Compound; Symmetry; Functional; Calculated energy band gap [eV]
monoclinic TaTiGe2Si2; #5; rSCAN; 0.00